PBEsol run on hydrogen-terminated germanium (111) with one hydrogen atom on every surface atom, band of the symmetric C-H stretch of CH3 bonded to N (6 modes per cell) at the reacting site after the step Ge-H* + Hf(NMe2)4 → Ge-Hf(NMe2)3* + HNMe2, in-plane cell area of 1.2 nm² (remark: the product may have lower forms) finished: mean harmonic wavenumber weighted by IR intensity = 2880 1/cm
LAK on r2SCAN geometries run on non-crystalline In–Ga–Zn oxide with [In]:[Ga]:[Zn] = 10:1:1, O atom (bonded to 2 In and 1 Zn; 3.92 Å from the defect) at an O vacancy (charge +2; the missing O was bonded to 4 In; nearest metals In at 2.1 Å, In at 2.2 Å, In at 2.5 Å, In at 2.6 Å and Zn at 3.4 Å) (remark: such values missed their lab check; a learned potential made the glass) finished: nuclear quadrupole coupling constant C_Q of ¹⁷O = 4.15 MHz
PBEsol (partly with r2SCAN force constants) + T-matrix run on diamond (C), substitutional Te dopant, net charge: +1, unpaired electrons: 1 (remark: not checked against measurements; leaves out scattering by the defect's spin or reorientation; from a small supercell, whose images affect the defect strongly) finished: lowest frequency of resonant phonon scattering, identified from phase shifts, sharp or broad = 3.6 THz
RPBE on r2SCAN geometries run on CTa (Fm-3m), Hf solute, chemical potentials bounded by the elemental phases or spontaneous vacancy formation, competing compounds not considered (remark: the same calculation in r2SCAN missed its lab check) finished: equilibrium activation energy Q for diffusion via Ta vacancies in the Ta-rich limit, measured from its lowest-energy site = 7.85 eV, activation energy for Ta-vacancy-mediated diffusion at equilibrium under C-rich conditions, referenced to the most stable site = 7.43 eV
r2SCAN run on hexagonal GaN, defect pair of an As-on-N substitution and interstitial Li, charge +1, atom: As with 4 Ga at 2.26 to 2.28 Å and 1 Li at 2.56 Å, part of the defect finished: As Bader charge q (ground state) = -0.99 e
LAK on r2SCAN geometries run on non-crystalline In–Ga–Zn oxide with [In]:[Ga]:[Zn] = 1:2:1, O atom (bonded to 2 Ga and 1 Zn; 2.82 Å from the defect) at an O vacancy holding two H (charge 0; as two H on metals; the missing O was bonded to 1 In, 1 Ga and 1 Zn; nearest metals Zn at 1.8 Å, Ga at 2.1 Å, In at 2.6 Å, Ga at 3.1 Å and Ga at 3.2 Å) (remark: such values missed their lab check; a learned potential made the glass) finished: nuclear quadrupole coupling constant C_Q of ¹⁷O = 4.70 MHz
r2SCAN+rVV10 run on short-circuited Au(110)/Pca2_1-Hf0.5Zr0.5O2(001)/Au(110) heterostructure, 8 cation layers, ordered alloy, fcc Au strained to match the film, abrupt interfaces, single domain, polarization referenced to cubic fluorite, layers numbered along the polarization direction (remark: not checked against measurements; the electrode is strained by up to 6.0%; an electrode reconstructed) finished: PDOS of cation plane 7 at the Fermi level = 0.0021 per eV per cation, PDOS of cation plane 8 at the Fermi level = 0.040 per eV per cation
RPBE//rev-vdW-DF2 run on CH2CH2OH on Rh(111) with 1.9 preadsorbed MeCp ligands per nm², in-plane cell area 1.57 nm² (remark: the same calculation in rev-vdW-DF2 missed its lab check on clean surfaces; the clean surface's cell may differ in width) finished: coverage-induced change in adsorption energy from the clean surface (positive if weaker) = 0.30 eV